Calculated properties

interstitial H near the interface of GeO2 on Ge(001), 2.5 Å into the Ge from interface 2, bonded to 1 O at charge +1, bonded to 1 Ge at charge -1
functional: HSE06
remark: one site in one model; a metastable level; includes a wider rearrangement of the stack; this method missed its lab check
(0/-1) charge transition level above the Ge VBM: 0.14 eV
E_CBM(Ge) − ε(0/-1): 0.52 eV
thermodynamic transition level ε(0/-1) relative to the valence band maximum of amorphous GeO2: 3.32 eV
trap depth below the conduction band of amorphous GeO2, 0/-1 transition: 1.86 eV

Ge vacancy near the Al2O3/Ge(001) interface, interface 1: upper (001) face of Ge next to Al2O3, distance into Ge: 4.7 Å, site coordination: 4 Ge
functional: HSE06
remark: one site in one model; one charge is only metastable; not converged with the cell's size; this method missed its lab check
(+1/0) charge transition level above the Ge VBM: -0.36 eV
E_CBM(Ge) − ε(+1/0): 1.02 eV
thermodynamic transition level ε(+1/0) relative to the valence band maximum of amorphous Al2O3: 1.92 eV
trap depth below the conduction band of amorphous Al2O3, +1/0 transition: 3.51 eV
(0/-2) charge transition level above the Ge VBM: -0.03 eV
E_CBM(Ge) − ε(0/-2): 0.70 eV

O vacancy close to the Ge(001)/HfO2 interface, 0.2 Å into the amorphous HfO2 from interface 2, the lower (001) face of Ge against HfO2, at a site bonded to 2 Ge + 1 Hf
functional: HISS
remark: one site in one model; one charge is only metastable; includes a wider rearrangement of the stack; the same calculation in HSE06 missed its lab check
(0/-1) charge transition level above the Ge VBM: 1.90 eV
(0/-2) charge transition level above the Ge VBM: 1.49 eV